{"compound": "CuMn4GaSe8", "space_group": "I-4m2", "system": "neutral missing Se atom (next to 1 Ga and 3 Mn), 28-atom simulation cell", "method": "HISS", "total magnetic moment per cell [Bohr magnetons]": 32, "maximum spin magnetic moment on a single atom [Bohr magnetons]": 4.430}
{"compound": "Sc2ZnVO6", "space_group": "P1", "system": "substitutional N impurity at the O site (site 3 of 6), 1 in every 18 substituted", "method": "vdW-DF-C09", "total magnetic moment per cell [Bohr magnetons]": 2, "maximum spin magnetic moment on a single atom [Bohr magnetons]": 0.888}
{"compound": "BiInMn2O6", "space_group": "R3", "system": "substitutional Sn impurity at the Bi site, 1 in every 4 substituted", "method": "DFT-PBEsol", "total magnetic moment per cell [Bohr magnetons]": 33, "maximum spin magnetic moment on a single atom [Bohr magnetons]": 3.642}
{"compound": "Sr3AlO4H", "space_group": "I4/mcm", "system": "neutral missing Al atom, 36-atom simulation cell", "method": "vdW-DF2", "total magnetic moment per cell [Bohr magnetons]": 2.999, "maximum spin magnetic moment on a single atom [Bohr magnetons]": 0.552}
{"compound": "delafossite YCuO2", "space_group": "R-3m", "system": "substitutional Nb impurity at the Cu site, with 25% niobium", "method": "WC", "total magnetic moment per cell [Bohr magnetons]": 2}
{"compound": "lead(II) oxide", "space_group": "I4/m", "system": "substitutional Cu impurity at the Pb site, 1 in every 12 substituted", "method": "DFT (r2SCAN)", "total magnetic moment per cell [Bohr magnetons]": 1, "maximum spin magnetic moment on a single atom [Bohr magnetons]": 0.610}
{"compound": "Y2Sc4InN7", "space_group": "C2/m", "system": "neutral missing Sc atom (site 1 of 2), 42-atom simulation cell", "method": "DFT-PBEsol", "remark": "doubtful: the moment doesn't fit the electron count, so bands are partly filled on this k-mesh", "total magnetic moment per cell [Bohr magnetons]": 0.858, "maximum spin magnetic moment on a single atom [Bohr magnetons]": 0.089}
{"compound": "Rb2CoI4", "space_group": "P2_1/m", "system": "neutral native I interstitial, 28-atom simulation cell", "method": "WC", "total magnetic moment per cell [Bohr magnetons]": 11, "maximum spin magnetic moment on a single atom [Bohr magnetons]": 2.324}
{"compound": "Sr4RuFe3O12", "space_group": "P4/mmm", "system": "neutral B interstitial, 40-atom simulation cell", "method": "DFT-PBEsol", "remark": "doubtful: the cells may be in different spin or electronic states, so their differences needn't come from the stated change", "total magnetic moment per cell [Bohr magnetons]": 23.14}
{"compound": "Cd2HgS3", "space_group": "P6_3mc", "system": "neutral missing Cd atom (site 2 of 2), 36-atom simulation cell", "method": "vdW-DF-cx", "remark": "doubtful: the moment doesn't fit the electron count, so bands are partly filled on this k-mesh", "total magnetic moment per cell [Bohr magnetons]": 0.751, "maximum spin magnetic moment on a single atom [Bohr magnetons]": 0.136}
{"compound": "KInBr3", "space_group": "P-3", "system": "substitutional Sr impurity at the K site (9-fold site), 1 in every 8 substituted", "method": "r2SCAN+D3(BJ)-ATM", "total magnetic moment per cell [Bohr magnetons]": 1, "maximum spin magnetic moment on a single atom [Bohr magnetons]": 0.217}
{"compound": "Sc3IrO6", "space_group": "R-3", "system": "neutral missing Ir atom (site 2 of 2), 40-atom simulation cell", "method": "DFT (r2SCAN)", "remark": "doubtful: two programs disagree under PBEsol", "total magnetic moment per cell [Bohr magnetons]": 3}
{"compound": "Ag2CuPO4", "space_group": "P1", "system": "neutral Ag vacancy (5-fold site), 32-atom cell", "method": "PBEsol0", "total magnetic moment per cell [Bohr magnetons]": 0.999, "maximum spin magnetic moment on a single atom [Bohr magnetons]": 0.729}
{"compound": "Ti2Pt9In", "space_group": "P4/mmm", "system": "V substituting for Ti, 1 in 4", "method": "HISS", "remark": "doubtful", "total magnetic moment per cell [Bohr magnetons]": 3.634}
{"compound": "β-cristobalite silica", "space_group": "I-42d", "system": "substitutional Ir impurity at the Si site, with 6.25% iridium", "method": "DFT (r2SCAN)", "total magnetic moment per cell [Bohr magnetons]": 3, "maximum spin magnetic moment on a single atom [Bohr magnetons]": 1.456}
{"compound": "Na2RhF6", "space_group": "P-31m", "system": "neutral H interstitial, 27-atom cell", "method": "DFT (LDA)", "total magnetic moment per cell [Bohr magnetons]": 2, "maximum spin magnetic moment on a single atom [Bohr magnetons]": 0.576}
{"compound": "NaGdCoWO6", "space_group": "P2_1", "system": "substitutional Cu impurity at the Co site, 1 in every 4 substituted", "method": "hybrid DFT (HSE06)", "total magnetic moment per cell [Bohr magnetons]": 38, "maximum spin magnetic moment on a single atom [Bohr magnetons]": 6.941}
{"compound": "CuGeF6", "space_group": "P-1", "system": "neutral antisite Cu on the Ge sublattice, 32-atom simulation cell", "method": "DFT (r2SCAN)", "remark": "doubtful", "total magnetic moment per cell [Bohr magnetons]": 7}
{"compound": "tantalum dioxyfluoride", "space_group": "Imma", "system": "neutral missing F atom, 32-atom simulation cell", "method": "DFT-PBEsol", "remark": "doubtful", "total magnetic moment per cell [Bohr magnetons]": 0.262, "maximum spin magnetic moment on a single atom [Bohr magnetons]": 0.027}
{"compound": "Zn2CrAl3O8", "space_group": "R-3m", "system": "neutral missing Al atom, 28-atom simulation cell", "method": "DFT-PBEsol", "total magnetic moment per cell [Bohr magnetons]": 3, "maximum spin magnetic moment on a single atom [Bohr magnetons]": 1.353}
{"compound": "B2 ScIr", "space_group": "Pm-3m", "system": "neutral antisite Sc on the Ir sublattice, 32-atom simulation cell", "method": "DFT (r2SCAN)", "remark": "doubtful", "total magnetic moment per cell [Bohr magnetons]": 0.287, "maximum spin magnetic moment on a single atom [Bohr magnetons]": 0.116}
{"compound": "potassium trifluorostannate(II)", "space_group": "R-3", "system": "substitutional O impurity at the F site, with 16.7% oxygen", "method": "DFT (LDA)", "total magnetic moment per cell [Bohr magnetons]": 1, "maximum spin magnetic moment on a single atom [Bohr magnetons]": 0.388}
{"compound": "Na3Bi", "space_group": "P-3c1", "system": "Si substituting for Bi, 1 in 6", "method": "SCAN+rVV10", "total magnetic moment per cell [Bohr magnetons]": 1}
{"compound": "copper zinc silicon selenide", "space_group": "Pmn2_1", "system": "substitutional Fe impurity at the Cu site, 1 in every 8 substituted", "method": "r2SCAN+rVV10", "total magnetic moment per cell [Bohr magnetons]": 3, "maximum spin magnetic moment on a single atom [Bohr magnetons]": 2.693}
{"compound": "rhombohedral perovskite BiAlO3", "system": "substitutional Te impurity at the Al site, 1 in every 8 substituted", "method": "DFT-PBEsol", "total magnetic moment per cell [Bohr magnetons]": 1, "maximum spin magnetic moment on a single atom [Bohr magnetons]": 0.149}
{"compound": "YScN2", "space_group": "C2", "system": "neutral missing Sc atom (site 3 of 3), 36-atom simulation cell", "method": "DFT-PBEsol", "remark": "doubtful: the moment doesn't fit the electron count, so bands are partly filled on this k-mesh", "total magnetic moment per cell [Bohr magnetons]": 1.594, "maximum spin magnetic moment on a single atom [Bohr magnetons]": 0.230}
{"compound": "Cs4SSe", "space_group": "R-3m", "system": "N substituting for S, 1 in 4", "method": "PBEsol+SOC", "total magnetic moment per cell [Bohr magnetons]": 1, "maximum spin magnetic moment on a single atom [Bohr magnetons]": 0.626, "maximum on-site orbital magnetic moment (absolute value) [Bohr magnetons]": 0.001}
{"compound": "Hg2Mo2O7", "space_group": "P-1", "system": "substitutional K impurity at the Hg site (site 2 of 2), 1 in every 8 substituted", "method": "rMS-RPBEl", "total magnetic moment per cell [Bohr magnetons]": 1, "maximum spin magnetic moment on a single atom [Bohr magnetons]": 0.363}
{"compound": "fergusonite lutetium niobate", "space_group": "C2/c", "system": "substitutional Cd impurity at the Lu site, 1 in every 4 substituted", "method": "r2SCAN+rVV10", "total magnetic moment per cell [Bohr magnetons]": 0.983, "maximum spin magnetic moment on a single atom [Bohr magnetons]": 0.080}
{"compound": "beryllium oxide", "space_group": "Pm-3n", "system": "substitutional N impurity at the O site, 1 in every 24 substituted", "method": "DFT-PBEsol", "total magnetic moment per cell [Bohr magnetons]": 1, "maximum spin magnetic moment on a single atom [Bohr magnetons]": 0.458}
{"compound": "plutonium dioxide", "space_group": "Fm-3m", "system": "substitutional Cl impurity at the O site, 1 in every 16 substituted", "method": "PBEsol+U", "total magnetic moment per cell [Bohr magnetons]": 33, "maximum spin magnetic moment on a single atom [Bohr magnetons]": 4.523}
{"compound": "Cs2TiSb2", "space_group": "Ibam", "system": "neutral missing Sb atom, 30-atom simulation cell", "method": "DFT-PBEsol", "total magnetic moment per cell [Bohr magnetons]": 3, "maximum spin magnetic moment on a single atom [Bohr magnetons]": 1.016}